Computed values

* isolated neutral H–Na diatomic system, lowest-energy state found, with respect to the isolated atoms: scalar-relativistic LDA (remark: not checked against measurements) interaction energy (1.2 Å apart) 0.381 eV, interaction energy (1.3 Å apart) -0.544 eV, interaction energy (1.4 Å apart) -1.188 eV
* an isolated pair of neutral Mn and Y atoms, lowest electronic state found, relative to the separate atoms: scalar-relativistic ωB97M-V (remark: not checked against measurements) interaction energy (0.25 Å apart) 10022.0 eV, interaction energy (0.3 Å apart) 6659.0 eV, interaction energy (0.35 Å apart) 4427.2 eV, interaction energy (0.4 Å apart) 3056.3 eV, interaction energy (0.45 Å apart) 2194.3 eV, interaction energy (0.5 Å apart) 1609.4 eV
* isolated neutral Ne–V diatomic system, lowest-energy state found, with respect to the isolated atoms: scalar-relativistic CCSD(T) (remark: not checked against measurements) interaction energy (2.6 Å apart) 0.227 eV
* an isolated pair of neutral Tc and Pd atoms, lowest electronic state found, relative to the separate atoms: scalar-relativistic MP2 (remark: not checked against measurements; less sure, as one determinant describes the pair poorly) interaction energy (1.8 Å apart) 2.398 eV, interaction energy (2 Å apart) -0.799 eV, interaction energy (2.2 Å apart) -1.824 eV
* isolated neutral S–Mo diatomic system, lowest-energy state found, with respect to the isolated atoms: scalar-relativistic PBE0 (remark: not checked against measurements) interaction energy (1.8 Å apart) -1.700 eV, interaction energy (2 Å apart) -3.435 eV
* isolated neutral Cr–Rh diatomic system, lowest-energy state found, with respect to the isolated atoms: scalar-relativistic PBE0 (remark: not checked against measurements) interaction energy (0.6 Å apart) 984.2 eV, interaction energy (0.7 Å apart) 536.7 eV, interaction energy (0.8 Å apart) 302.2 eV, interaction energy (0.9 Å apart) 176.6 eV, interaction energy (1 Å apart) 105.0 eV, interaction energy (1.1 Å apart) 62.38 eV
* isolated neutral Ti–Nb diatomic system, lowest-energy state found, with respect to the isolated atoms: scalar-relativistic MP2 (remark: not checked against measurements) interaction energy (0.35 Å apart) 4237.0 eV, interaction energy (0.4 Å apart) 2925.3 eV, interaction energy (0.45 Å apart) 2095.4 eV, interaction energy (0.5 Å apart) 1541.0 eV, interaction energy (0.6 Å apart) 878.4 eV, interaction energy (0.7 Å apart) 519.5 eV
* an isolated pair of neutral Ar and Tl atoms, lowest electronic state found, relative to the separate atoms: scalar-relativistic PBE0 (remark: not checked against measurements; lacks spin-orbit coupling, which matters here) interaction energy (1.6 Å apart) 18.53 eV, interaction energy (1.8 Å apart) 9.251 eV, interaction energy (2 Å apart) 4.671 eV, interaction energy (2.2 Å apart) 2.358 eV, interaction energy (2.4 Å apart) 1.175 eV, interaction energy (2.6 Å apart) 0.570 eV
* an isolated pair of neutral Fe and Br atoms, lowest electronic state found, relative to the separate atoms: scalar-relativistic MP2 (remark: not checked against measurements) interaction energy (1.5 Å apart) 7.669 eV, interaction energy (1.6 Å apart) 3.292 eV
* isolated neutral Na–Fe diatomic system, lowest-energy state found, with respect to the isolated atoms: scalar-relativistic MP2 (remark: not checked against measurements) interaction energy (0.45 Å apart) 785.6 eV, interaction energy (0.5 Å apart) 569.2 eV, interaction energy (0.6 Å apart) 322.6 eV, interaction energy (0.7 Å apart) 198.1 eV, interaction energy (0.8 Å apart) 127.3 eV, interaction energy (0.9 Å apart) 81.47 eV
* isolated neutral Na–Zn diatomic system, lowest-energy state found, with respect to the isolated atoms: scalar-relativistic r2SCAN (remark: not checked against measurements) interaction energy (0.15 Å apart) 11039.1 eV, interaction energy (0.2 Å apart) 6323.5 eV, interaction energy (0.25 Å apart) 4040.6 eV, interaction energy (0.3 Å apart) 2655.1 eV, interaction energy (0.35 Å apart) 1789.0 eV, interaction energy (0.4 Å apart) 1245.4 eV
* an isolated pair of neutral B and Ga atoms, lowest electronic state found, relative to the separate atoms: scalar-relativistic ωB97M-V (remark: not checked against measurements) interaction energy (0.1 Å apart) 10849.0 eV, interaction energy (0.125 Å apart) 7529.3 eV, interaction energy (0.15 Å apart) 5449.9 eV, interaction energy (0.2 Å apart) 3091.7 eV, interaction energy (0.25 Å apart) 1907.7 eV, interaction energy (0.3 Å apart) 1264.3 eV
* isolated neutral F–Co diatomic system, lowest-energy state found, with respect to the isolated atoms: scalar-relativistic MP2 (remark: not checked against measurements) interaction energy (0.4 Å apart) 951.6 eV, interaction energy (0.45 Å apart) 658.4 eV, interaction energy (0.5 Å apart) 463.7 eV, interaction energy (0.6 Å apart) 244.4 eV, interaction energy (0.7 Å apart) 138.4 eV, interaction energy (0.8 Å apart) 82.12 eV
* isolated neutral Rb–Au diatomic system, lowest-energy state found, with respect to the isolated atoms: scalar-relativistic Hartree-Fock (remark: not checked against measurements) interaction energy (2.4 Å apart) 0.418 eV
* an isolated pair of neutral F and Hf atoms, lowest electronic state found, relative to the separate atoms: scalar-relativistic MP2 (remark: not checked against measurements; lacks spin-orbit coupling, which matters here) interaction energy (1.4 Å apart) -0.244 eV, interaction energy (1.5 Å apart) -3.746 eV, interaction energy (1.6 Å apart) -5.707 eV
* isolated neutral B–Ba diatomic system, lowest-energy state found, with respect to the isolated atoms: scalar-relativistic r2SCAN (remark: not checked against measurements) interaction energy (0.15 Å apart) 9150.0 eV, interaction energy (0.2 Å apart) 5305.4 eV, interaction energy (0.25 Å apart) 3292.3 eV, interaction energy (0.3 Å apart) 2170.5 eV, interaction energy (0.35 Å apart) 1512.5 eV, interaction energy (0.4 Å apart) 1098.4 eV